Calculated properties

PBEsol on HSE06 geometries predicts that the hafnium–zirconium complex (HfAl–ZrAl) in wurtzite aluminium nitride in P6_3mc (Q = -1, S = 1/2, point group ~Cs) has a net spin magnetization summed over all Al sites of 0.23 electrons, a net spin magnetization summed over all Hf sites of 0.18 electrons, a net spin magnetization summed over all N sites of 0.29 electrons and a net spin magnetization summed over all Zr sites of 0.31 electrons. PBEsol on HSE06 geometries predicts that the calcium–germanium complex (CaAl–GeAl) in α-aluminium oxide in R-3c (spin-1/2 center with charge +1 and roughly C1 symmetry) has a net spin magnetization summed over all Al sites of -0.01 electrons, a net spin magnetization summed over all Ca sites of 0.02 electrons, a net spin magnetization summed over all Ge sites of 0.00 electrons and a net spin magnetization summed over all O sites of 0.99 electrons.